r²SCAN+U predicts that triclinic Na6Mn2Cl11 [P-1] has a net magnetic moment of 0.00 μB/atom.
r²SCAN gives orthorhombic ReAsTe [Pmn21] (spin-unpolarized) a formation energy of -0.02 eV/atom.
r²SCAN gives cubic CsKAu2 [Fm-3m] a net magnetic moment of 0.00 μB/atom.
r²SCAN predicts that PtCu2Au2 [I4/mmm] has a volume of 14.7 Å³/atom.